r²SCAN gives a Zn atom (bonded to 4 O; 3.55 Å from the defect) at an O vacancy holding two H (charge +2; as one H on metal and a hydroxyl; the missing O was bonded to 1 Ga and 3 Zn; nearest metals Zn at 1.7 Å, Zn at 2.0 Å, Zn at 2.9 Å, Ga at 3.0 Å and Zn at 3.1 Å) in amorphous gallium zinc oxide with an atomic Ga:Zn ratio of 1:2 (remark: not checked against measurements; a learned potential made the glass; includes a lasting rearrangement of the glass; without the cell's charged background, about 0.2 eV higher per unit of positive charge; with the core hole its sign may differ) a Zn 1s binding energy shift in the initial-state approximation, relative to the Zn mean in the pristine film of 0.17 eV and a Zn 1s binding energy shift in the initial-state approximation, relative to the same atom without the defect of 0.15 eV. r²SCAN gives a Zn atom (bonded to 4 O; 2.47 Å from the defect) (the lower in shift of 2 such) at interstitial H (charge -1; as a hydroxyl; nearest metals Zn at 2.4 Å, Zn at 2.5 Å, Zn at 2.5 Å, Zn at 2.6 Å and In at 3.0 Å) in amorphous indium zinc oxide with an atomic In:Zn ratio of 2:1 (remark: not checked against measurements; a learned potential made the glass; it may ionize in a larger cell; metals trap two of the electrons, and in HSE06 such forms are almost never as stable as charge +1; without the cell's charged background, about 0.2 eV higher per unit of positive charge; with the core hole its sign may differ) a Zn 1s binding energy shift in the initial-state approximation, relative to the Zn mean in the pristine film of -0.42 eV and a Zn 1s binding energy shift in the initial-state approximation, relative to the same atom without the defect of 0.08 eV.